First-principles data

With r²SCAN+U, we obtain for Mn3Ti3Sn2O16 (Cm) an electron DOS mass m_de of 5.1 mₑ, an effective density of states at the conduction band edge at 300 K of 2.9e+20 cm^-3, a ΔE to next CB (same spin) of 0.00 eV, a hole eff. mass of 6.0 mₑ, a m_dh* of 7.5 mₑ and a VB effective density of states at 300 K of 5.1e+20 cm^-3.
Calculations on V3Fe3Al2 (R3m) with DFT (r2SCAN) yield an elastic stiffness C11 of 344 GPa, an elastic stiffness C12 of 97.1 GPa, an elastic stiffness C13 of 99.1 GPa, an elastic stiffness C33 of 355 GPa, an elastic stiffness C44 of 127 GPa and an elastic stiffness C14 of -9.5 GPa.
With DFT (r2SCAN), we obtain for Ba3Y2MoO9 (C2/c) an effective mass of electrons of 1.60 mₑ.
With DFT (r2SCAN), we obtain for CuInSn (F-43m) a copper 3d density of states at the Fermi energy per eV per copper atom of 0.097, an indium 5s density of states at the Fermi energy per eV per indium atom of 0.13, an indium 5p density of states at the Fermi energy per eV per indium atom of 0.24, a tin 5s density of states at the Fermi energy per eV per tin atom of 0.078 and a tin 5p density of states at the Fermi energy per eV per tin atom of 0.39.